r²SCAN predicts that Ag diffusion in bulk hcp Ru (remark: this method missed its lab check) has an energy of substitutional Ag relative to the lowest-energy Ag configuration there of 0.00 eV and an energy of the Ag–vacancy complex on Ru sites above the most stable Ag configuration there of 2.43 eV.